DFT results

Bi<sub>2</sub>Si<sub>2</sub>O<sub>5</sub> (C2, #5) was studied in r2SCAN+rVV10, where its density equals 5.73 g/cm³, its energy above competing phases equals 186 meV/atom and its cohesive energy equals 5.34 eV/atom.